DFT results

Q: What does r²SCAN give for an O atom (bonded to 2 Ga and 1 Zn; 2.83 Å from the defect) at an O vacancy holding one H (charge +1; as H on metal; the missing O was bonded to 1 In and 2 Ga; nearest metals Ga at 1.8 Å, In at 1.9 Å, Ga at 2.8 Å, Ga at 3.3 Å and Ga at 3.4 Å) in amorphous In-Ga-Zn oxide (In:Ga:Zn = 2:3:1) (remark: such values missed their lab check; a learned potential made the glass)?
A: The ¹⁷O C_Q is 5.07 MHz and the η (EFG) is 0.35.

Q: What does r2SCAN ΔSCF on r2SCAN+rVV10 geometries give for a C atom (bonded to 3 H and O) of intact adsorbed MeOH on adsorbate-free hexagonal La2O3(0001) (areal coverage of 0.83 per square nanometer) (remark: its lab check passed, but had no case like this; at best metastable, as a reacted form is lower; a little less sure, as it converged slowly)?
A: The C 1s core-level binding energy (CLBE, from the surface's pre-adsorption vacuum level, aligned to one measured peak) is 291.14 eV.

Q: What does rev-vdW-DF2 give for the band of the wag of CH2 bonded to C and three Mo (one mode per cell) at the reacting site before the step Et* → CH2=CH2* + H* (earlier: Et is adsorbed alone) on bare molybdenum (110) substrate (cell area 1.1 nm²) (remark: not checked against measurements)?
A: The out-of-plane IR intensity per cell is 1.7 km/mol.

Task: estimate the r2SCAN+rVV10 result for the band of the symmetric C-H stretch of CH3 bonded to C (2 modes per cell) at the reacting site after the step ZnEt* → Zn* + Et* (earlier: ZnEt2 dissociates at its bond to Et) on bare Ru(0001) (1.0 nm² cell) (remark: such values missed their lab check in r2SCAN+rVV10; the product may have lower forms).
Answer: intensity-weighted mean harmonic frequency 2985 cm-1, anharmonic frequency (Morse estimate) 2849 cm-1 and harmonic wavenumber ν̃ of the deuterated analogue (D instead of H) 2145 cm-1